With r2SCAN+rVV10, we obtain for the reaction Si(SiH3)4(g) → Si(SiH3)3* + SiH3* (dissociative adsorption) at two bonded surface atoms (bare Ge and bare Ge) on hydrogen-passivated germanium (110) surface outside the reaction site (periodic surface cell, 1.36 nm²) a zero-point correction to the activation barrier (from the adsorbed state) of -0.05 eV, a zero-point correction to the transition-state energy (relative to the separated reactants) of -0.05 eV, a zero-point correction to the adsorption energy before reaction of -0.01 eV and a zero-point correction to the reaction energy (from the separated reactants to the product) of 0.03 eV.
With r2SCAN+rVV10, we obtain for the reaction Ga-O-H* + ZnEt2 → Ga-O-ZnEt* + C2H6 (next cycle's ligand exchange; following O-H* + GaMe3 → O-GaMe2* + CH4 and then O-GaMe2* + H2O → O-GaMe(OH)* + CH4 and then O-GaMe(OH)* + H2O → O-Ga(OH)2* + CH4; the grafted Ga is bonded to one O and one OH of the surface) on SiO2(101) (α-cristobalite, 4.9 single silanols/nm²) (slab area 1.63 nm² per cell) (remark: the starting surface has a lower form) a zero-point correction to the activation barrier (from the adsorbed state) of -0.12 eV, a zero-point correction to the transition-state energy (relative to the separated reactants) of -0.07 eV, a zero-point correction to the adsorption energy before reaction of 0.05 eV and a zero-point correction to the reaction energy (from the separated reactants to the separated products) of 0.05 eV.
With r2SCAN+rVV10, we obtain for the etch step CF3I(g) → CF3 (on 1 Si) + I (on 1 Si) (CF3I breaking its C-I bond) on bare Si(100), with buckled dimers (p(2×2)) (1.18 nm² cell) a zero-point correction to the activation barrier (from the adsorbed state) of -0.02 eV, a zero-point correction to the transition-state energy (relative to the separated reactants) of -0.02 eV, a zero-point correction to the adsorption energy before reaction of 0.01 eV and a zero-point correction to the reaction energy (from the separated reactants to the product) of 0.02 eV.